When tetragonal FeIr6Cu (P4/mmm) (-1.2% uniaxial strain along [110]) is calculated with r2SCAN, the volume is 13.7 Å³ per atom. We ran PBEsol on tetragonal AuInS2 (P42/m) (remark: doubtful: it relaxed to a cell whose proportions differ from the given one's by over 8%) and found that its volume is 28.8 Å³ per atom.